Calculated properties

- pristine (001) facet of C54-type TiSi2, intact adsorbed CF3COOH, adsorbed at an areal density of 0.64/nm²: r²SCAN on r²SCAN+rVV10 geometries (remark: the thin slab distorts; the surface is metastable, as it has a lower form) WF after adsorption 3.85 eV